Formula  Symmetry  System  Method  Remark  Result
gas-phase ion-pair formation e⁻ + MoMe(CO)2 → MoMe(CO)⁻ + CO⁺ + e⁻  -  -  CCSD(T)//ωB97X-D3(BJ)  not checked against measurements; some of this molecule's thresholds have a large triples correction; a ground state's spin is unsure  thermodynamic threshold (T = 0 K) 14.68 eV
HBr adsorbed on the (110) facet of Al3Ta with Al as the terminating layer  -  -  detailed balance with unit sticking on rev-vdW-DF2  this method missed its lab check on binding energies  log10 of the desorption rate constant in s⁻¹ at 200 °C 11.1; log10 of the desorption rate constant in s⁻¹ at 300 °C 11.5; log10 of the desorption rate constant in s⁻¹ at 400 °C 11.8
clean α-Al2O3(0001)  -  surface Al atom (bonded to 3 O, and to Cl of the adsorbate; 0.3 Å above the adsorbate-free surface's top heavy atom; one of 3 alike) beside reacted SnCl4 (split into Cl3Sn (on Al and O) and Cl (on Al)), θ = 0.73 nm⁻²  r2SCAN ΔSCF on r2SCAN+rVV10 geometries  its lab check passed, but had no case like this; its calibration, in a metal, may not carry over; other products may be lower  EB(Al 2p3/2) (adsorbate-free surface E_vac = 0, calibrated to one experimental line) 79.49 eV
HBr/anatase-TiO2(101) (coverage 5.2 nm⁻², clean starting surface)  -  reaction HBr(g) → HBr(surface, split or whole), 1.16 nm² surface cell  rev-vdW-DF2//r2SCAN+rVV10  not checked against measurements  cumulative average reaction energy up to this coverage, starting from zero -1.13 eV; mean ΔE_rxn from 3.4 nm⁻² up to this coverage -1.24 eV
isolated Mn⁰–Cs⁰ atom pair  -  lowest electronic state identified  scalar-relativistic r2SCAN  -  relative energy E_rel of the second-lowest vs. the lowest electronic configuration found at 1.2 Å 0.34 eV; relative energy E_rel of the second-lowest vs. the lowest electronic configuration found at 1.3 Å 0.10 eV; relative energy E_rel of the second-lowest vs. the lowest electronic configuration found at 1.4 Å 0.01 eV; relative energy E_rel of the second-lowest vs. the lowest electronic configuration found at 1.5 Å 0.18 eV; relative energy E_rel of the second-lowest vs. the lowest electronic configuration found at 1.6 Å 0.30 eV; relative energy E_rel of the second-lowest vs. the lowest electronic configuration found at 1.8 Å 0.01 eV
As on a Si site at the Σ5 (210)[001] symmetric tilt grain boundary of CaF2-type NiSi2  -  one impurity atom per 1.30 nm²  DFT-PBEsol  not checked against measurements; the cut leaves faces that lie above the crystal's plain ones  solute-induced change in the work of separation per solute atom in the Rice-Wang model, solute staying where cleavage leaves it (negative = embrittling) -0.42 eV
gas-phase reaction Mo(MeCp)(CO)2(NO) + C6H5OH → Mo(OC6H5)(CO)2(NO) + MeCpH  -  second reactant: a molecular model of a phenolic hydroxyl; surface modeled: an oxidised carbon mask, or a resist; MeCpH: 1-methylcyclopentadiene  transition-state theory with Eckart tunneling on r2SCAN-D4//ωB97X-D3(BJ)  not checked against measurements  decadic logarithm of the reaction rate constant in cm³ per molecule per second at 100 °C in the high-pressure limit -29.0; decadic logarithm of the reaction rate constant in cm³ per molecule per second at 200 °C in the high-pressure limit -26.2; decadic logarithm of the reaction rate constant in cm³ per molecule per second at 300 °C in the high-pressure limit -24.4; decadic logarithm of the reaction rate constant in cm³ per molecule per second at 400 °C in the high-pressure limit -23.1
wurtzite gallium nitride  P63mc  Mn replacing Ga, charge 0, spin 2, about C3v symmetry, nucleus: N with 1 Mn at 1.91 Å and 3 Ga at 1.97 to 1.98 Å, 1.91 Å from the atom with the most spin  r2SCAN on HSE06 geometries  -  quadrupolar coupling constant CQ for nitrogen-14 0.82 MHz; Voronoi spin population of the atom -0.062 electrons
zero-bias junction of w-AlN(0001) with O-terminated IrO2(101) on both sides  -  8 cation planes thick, rutile IrO2 strained to fit the film, single domain, polarized from bottom to top, with one N moved from the film's outermost layer into the electrode at the top interface, one per 50 Å², neutral cell, planes counted from the interface that the polarization points away from  r2SCAN+rVV10  not checked against measurements; an electrode reconstructed; the vacancy moved or changed its form; the defect is spread over several sites  shift of the local bands in cation layer 1 caused by the defect, measured from the Fermi energy -0.06 eV; shift of the local bands in cation layer 2 caused by the defect, measured from the Fermi energy -0.13 eV; shift of the local bands in cation layer 3 caused by the defect, measured from the Fermi energy -0.24 eV; shift of the local bands in cation layer 4 caused by the defect, measured from the Fermi energy -0.35 eV; shift of the local bands in cation layer 5 caused by the defect, measured from the Fermi energy -0.46 eV; shift of the local bands in cation layer 6 caused by the defect, measured from the Fermi energy -0.52 eV
the Σ3 (11-1)/(-1-15)[1-10] asymmetric tilt grain boundary in fcc Au  -  -  LAK + Landauer transport  the same calculation in r2SCAN missed its lab check; a lower structure may exist  area-normalized resistance 0.221 fΩ m²; mean electron reflection probability for incidence from the (11-1) grain 14.7 %; mean electron reflection probability for incidence from the (-1-15) grain 17.3 %; Landauer conductance per unit area 0.7257 ×10¹⁵ S/m²
non-crystalline In-Ga oxide of metal composition In:Ga = 1:1  -  O atom (bonded to 3 In and 1 Ga; to 2 In and 1 Ga without the defect; 2.51 Å from the defect) at an O vacancy holding two H (charge 0; as two H on metals; the missing O was bonded to 1 In and 2 Ga; nearest metals Ga at 1.9 Å, Ga at 2.0 Å, In at 2.2 Å, In at 3.2 Å and Ga at 3.2 Å)  LAK on r2SCAN geometries  such values missed their lab check; a learned potential made the glass  ¹⁷O quadrupole coupling C_Q (eQV_zz/h) 1.86 MHz
InGaZnO4 (amorphous)  -  In atom (bonded to 5 O; 2.85 Å from the defect) at an O vacancy holding one H (charge +1; as H on metal; the missing O was bonded to 2 Ga and 1 Zn; nearest metals Ga at 1.8 Å, Zn at 2.0 Å, Ga at 2.8 Å, In at 2.9 Å and In at 3.4 Å)  LAK on r2SCAN geometries  such values missed their lab check, which had only other elements; a learned potential made the glass; includes a lasting rearrangement of the glass  ¹¹⁵In quadrupolar coupling constant C_Q -229 MHz